DFT results

Compound, Symmetry, Functional, Volume [A^3/atom]
InPt7, "Fm-3m, No. 225", HSEsol+SOC, 15.2